When F2 Tl1 V1 (R-3m, #166) is calculated with r²SCAN+U+rVV10, the total magnetic moment per atom is 0.0 μ_B/atom.
When La2NiPtO6 (C2/m) is calculated with r²SCAN+U shifted to the HSE06 gap, the refractive index at 589 nm for light polarized along b is 2.37, the refractive index at 589 nm in a direction 20° from the a axis is 2.38 and the refractive index at 589 nm at 15° to the c axis is 2.44.
We ran r²SCAN+rVV10 on CsCl-type ThBi and found that its DOS at the Fermi level is 0.55 per eV per atom.
We ran r2SCAN on Cu1 Si1 Ta1 (Pnma, #62) and found that its small-sphere absorption in water over the 400–700 nm range is 13 μm²/μm³ and its small-sphere absorption in water over the 700–1350 nm range is 5.2 μm²/μm³.
When La1 Sb2 Sn1 (P4/mmm, #123) is calculated with r²SCAN+rVV10, the unscreened intraband plasma energy is 6.90 eV, the smallest principal value of unscreened ħω_p is 6.07 eV, the lowest plasmon energy is 14.20 eV, the localized surface plasmon resonance quality factor −ε_1/ε_2 at 633 nm is 0.52, the fraction of incident sunlight absorbed by an opaque specimen is 27 % and the visible light transmission (VLT) through a 10 nm film is 22 %.
When PtAg5Au4 (P4/mmm) is calculated with r2SCAN, the volume per atom is 17 Å³/atom.
We ran r2SCAN on Zr2Ni2Rh (P4/mbm) and found that its plasma frequency ω_p is 3.80 eV, its root-mean-square Fermi velocity is 3.30 ×10⁵ m/s, its resistivity–mean free path product (ρλ) is 11.9 ×10⁻¹⁶ Ω m², its minimum plasma frequency is 3.48 eV, its largest principal plasma frequency is 4.38 eV and its resistivity–mean free path product along the best axis is 10.0 ×10⁻¹⁶ Ω m².
We ran r2SCAN on Cr1 Ir6 W1 (P-6m2, #187) and found that its modulus of the Cr atomic spin moment with SO coupling is 2.31 μB, its modulus of the Ir atomic spin moment with SO coupling is 0.15 μB and its net spin magnetisation including spin-orbit coupling is 1.44 μB per formula unit.